DFT results

Within BEEF-vdW on rev-vdW-DF2 geometries, an ordered monolayer of the phosphonic acid C11H25O3P (R-PO(OH)2 → RPO3H* + H*, R = undecyl, H* on a surface anion) on bare anatase TiO2(101) (3.45 molecules per nm², 2 per cell) (remark: this kind of calculation missed its lab check; such changes were mostly too negative) is found to have a work function shift ΔΦ on coating (vacuum-level step, excluding band bending) of -1.28 eV.

An ordered monolayer of the carboxylic acid C9H18O2 (R-COOH → RCOO* + H*, R = octyl, H* on a surface anion) on unfunctionalized Cu2O(111) (3.23 molecules per nm², 1 per cell) was studied in BEEF-vdW on rev-vdW-DF2 geometries (remark: this kind of calculation missed its lab check; such changes were mostly too negative; a non-stoichiometric surface may be more stable; protons moved, so the layer isn't quite the equation's product; includes a rearrangement of the surface), where its work function shift ΔΦ on coating (vacuum-level step, excluding band bending) equals -1.33 eV.

Within r²SCAN+rVV10 on rev-vdW-DF2 geometries, an ordered monolayer of the alcohol C12H26O (R-OH → RO* + ½ H2, R = dodecyl) on clean Cu(111) (5.21 molecules per nm², 2 per cell) (remark: this kind of calculation missed its lab check; such changes were mostly too negative) is found to have a ΔΦ of -1.61 eV.

Within r²SCAN+rVV10 on rev-vdW-DF2 geometries, an ordered monolayer of the sulfonic acid C12H26O3S (R-SO3H → RSO3* + ½ H2, R = dodecyl) on clean Ru(0001) (4.54 molecules per nm², 2 per cell) (remark: this kind of calculation missed its lab check; such changes were mostly too negative) is found to have a ΔΦ of -3.03 eV.